First-principles data

Cs2KLa3Te5Se (P1); r²SCAN; direction-averaged optical dielectric constant: 5.340; zero-frequency electronic refractive index (directional average): 2.311
Pb₃S₂Br₂ (C2/m, monoclinic); r²SCAN; direction-averaged optical dielectric constant: 6.566; zero-frequency electronic refractive index (directional average): 2.562
SrBaSeSO₈ (P3m1, trigonal); r2SCAN+D3(BJ)-ATM; direction-averaged optical dielectric constant: 2.449; zero-frequency electronic refractive index (directional average): 1.565; extraordinary minus ordinary refractive index: -0.021
ZrBa₂Li₂S₅ (C2/m, monoclinic), +1% biaxial strain in the (001) plane, other dimensions held; PBEsol (remark: doubtful); direction-averaged optical dielectric constant: 6.164; zero-frequency electronic refractive index (directional average): 2.483
SnZnRbKTe₄ (I222, orthorhombic); r2SCAN+D3(BJ)-ATM (remark: doubtful); direction-averaged optical dielectric constant: 6.882; zero-frequency electronic refractive index (directional average): 2.623
ordered Al₀.₅Ga₀.₅O (Imm2, orthorhombic); PBEsol; direction-averaged optical dielectric constant: 4.417; zero-frequency electronic refractive index (directional average): 2.102
ordered HfSi₀.₅Ge₀.₅O₄ (I4̄m2, tetragonal); LDA; direction-averaged optical dielectric constant: 4.119; zero-frequency electronic refractive index (directional average): 2.030; extraordinary minus ordinary refractive index: 0.080
zinc blende SrO (F4̄3m, cubic); r2SCAN+D4; direction-averaged optical dielectric constant: 3.154; zero-frequency electronic refractive index (directional average): 1.776; extraordinary minus ordinary refractive index: 0.000 [expt.: SrO (Fm-3m): electronic permittivity 3.31 (square of refractive index), refractive index 1.87 (at 589.3 nm, 293 K)]
Zn3AsCl3 (Pm); r²SCAN; direction-averaged optical dielectric constant: 4.157; zero-frequency electronic refractive index (directional average): 2.039
ZnTe (R3m); r2SCAN+D3(BJ)-ATM; direction-averaged optical dielectric constant: 7.713; zero-frequency electronic refractive index (directional average): 2.777 [expt.: ZnTe (sphalerite, F-43m): electronic permittivity 7.28; ZnTe (zincblende, F-43m): refractive index 2.72 (at 2870 nm)]
IrLiRb₂I₂Br₄ (C2/m, monoclinic); r²SCAN; direction-averaged optical dielectric constant: 3.457; zero-frequency electronic refractive index (directional average): 1.859
PbCaAg₂Br₆ (R3, rhombohedral); PBEsol; direction-averaged optical dielectric constant: 4.824; zero-frequency electronic refractive index (directional average): 2.196